Simulation summary

Compound & Case & Functional & Remark & Result \\
\hline
missing oxygen atom in amorphous In-Ga-Zn oxide with In, Ga and Zn in the atomic ratio 2:1:1 & 171-atom supercell, sample 2 & r2SCAN meta-GGA & a learned potential made the glass; not checked against measurements & ⟨E⟩ over all locally relaxed O sites minus E of the most stable configuration found, charge state +2 1.46 eV; SD of the energy distribution over all O sites, charge +2, each site only locally relaxed 0.73 eV \\
oxygen vacancy, amorphous InGaZnO4, 3 K/ps cooling & 168-atom supercell, sample 2 & r2SCAN meta-GGA & a learned potential made the glass; not checked against measurements & ⟨E⟩ over all locally relaxed O sites minus E of the most stable configuration found, charge state +2 1.69 eV; SD of the energy distribution over all O sites, charge +2, each site only locally relaxed 0.84 eV \\
missing oxygen atom in amorphous In-Ga-Zn oxide with In, Ga and Zn in the atomic ratio 2:1:2 & 161-atom supercell, sample 2 & r2SCAN meta-GGA & a learned potential made the glass; not checked against measurements & ⟨E⟩ over all locally relaxed O sites minus E of the most stable configuration found, charge state +2 1.69 eV; SD of the energy distribution over all O sites, charge +2, each site only locally relaxed 0.68 eV \\
an O vacancy in amorphous In-Ga-Zn oxide (In:Ga:Zn = 1:3:2) & 168-atom sample no. 5 & r2SCAN meta-GGA & a learned potential made the glass; not checked against measurements & ⟨E⟩ over all locally relaxed O sites minus E of the most stable configuration found, charge state +2 1.76 eV; SD of the energy distribution over all O sites, charge +2, each site only locally relaxed 0.82 eV \\
interstitial H in amorphous In-Ga-Zn oxide (In:Ga:Zn = 1:4:1) & 174-atom sample no. 7 & r2SCAN meta-GGA & a learned potential made the glass; not checked against measurements & average relative energy across all O sites, with the most stable configuration found as zero, charge +1 0.86 eV; SD of the energy over all O sites, q = +1 0.35 eV \\